First-principles data

Formula, Space group, Case, Method, Computed bandgap energy [eV]
Ba4CuAu2Zn, Cm, -, HSE, 0.00
Y4ScCu5, P4/mmm, "(101) surface, 13.3 Å film", r²SCAN, 0.00